Computed values

Ca(H2SO4)2(HSO4)2 [P-1]
functional: r2SCAN+rVV10
DOS effective mass m$_{d}$* of the conduction band: 0.56 mₑ
conduction band effective density of states N$_{c}$ at 300 K: 1.1e+19 cm⁻³
energy separation between the two lowest conduction bands: 1.36 eV
m$_{h}$*: 9.7 mₑ
m*$_{DOS}$,h: 12 mₑ
effective DOS N$_{v}$ (T = 300 K): 9.8e+20 cm⁻³

RbSO3F [Pnma, No. 62]
functional: r2SCAN + SOC
valence-band spin splitting Δ$_{v}$: 0.00 meV
k-linear spin-splitting coefficient of the valence band: 0.00 eV Å
spin splitting of the conduction band: 0.00 meV
spin-splitting parameter α of the conduction band: 0.00 eV Å

tetragonal Ti$_{15}$NbO$_{32}$ [P$\bar{4}$m2]
functional: r2SCAN+U
mean Ti Bader volume: 6.9 Å^3
mean Nb Bader volume: 9.1 Å^3
mean O Bader volume: 13.8 Å^3

orthorhombic HfNi$_{2}$B$_{4}$ [Immm]
functional: r2SCAN meta-GGA
plasma energy: 3.57 eV
Fermi velocity v$_{F}$ (rms): 3.24 ×10⁵ m/s
ρ·λ: 14.7 ×10⁻¹⁶ Ω m²
ħω_p,min: 3.20 eV
highest plasma frequency ω$_{p}$ in any direction: 3.79 eV
ρλ product along the best axis: 12.9 ×10⁻¹⁶ Ω m²

triclinic C$_{21}$H$_{14}$ClNO [P$\bar{1}$]
functional: HSE06 hybrid DFT
theoretical min. direct gap: 3.44 eV
theoretical SOC-corrected band gap: 3.44 eV

orthorhombic RbMg$_{3}$CdSb$_{3}$ [Pmm2]
functional: r2SCAN+rVV10
cell volume per atom: 30.7 Å^3/atom

trigonal KNaReCl$_{6}$ [P$\bar{3}$1c]
functional: r2SCAN+rVV10
cell volume per atom: 27.9 Å^3/atom

Cs2LiFeBr6 [Fm-3m]
functional: r2SCAN+U+rVV10
DOS effective mass m$_{d}$* of the conduction band: 2.5 mₑ
conduction band effective density of states N$_{c}$ at 300 K: 9.8e+19 cm⁻³
energy difference from the first conduction band to the next with the same spin: 0.16 eV
m$_{h}$*: 1.5 mₑ
m*$_{DOS}$,h: 3.1 mₑ
effective DOS N$_{v}$ (T = 300 K): 1.4e+20 cm⁻³

tetragonal YCu$_{9}$Sn$_{2}$ [P4/mbm], 119Sn Mössbauer spectrum
functional: r2SCAN meta-GGA
δ(Sn) relative to CaSnO$_{3}$ or SnO$_{2}$: 1.51 mm/s
nuclear quadrupole splitting of Sn: 0.66 mm/s
principal component of the electric field gradient at the tin site: -7.72 ×10²¹ V/m²
(V$_{xx}$ − V$_{yy}$)/V$_{zz}$ at the Sn site: 0.44

rhombohedral Y$_{2}$CSe [R3m]
functional: r2SCAN shifted to the HSE06 gap
theoretical absorption onset relative to the band gap: 0.12 eV
optical absorption edge at 10 μm⁻¹ (direct transitions only): 1.43 eV
direct-transition absorption coefficient α(589 nm): 22 per μm
ideal solar cell efficiency for a 0.5 μm thick absorber with direct absorption only: 27.5 %

monoclinic erbium oxyhydroxide
functional: r2SCAN meta-GGA
principal component of the electric field gradient at the hydrogen site: 4.50 ×10²¹ V/m²
(V$_{xx}$ − V$_{yy}$)/V$_{zz}$ at the H site: 0.00
magnitude of C$_{Q}$(H): 0.311 MHz
highest H NQR frequency: 0.233 MHz

CaMn(HAsO4)2·2H2O [P-1]
functional: r2SCAN+U+rVV10
cell volume per atom: 10.7 Å^3/atom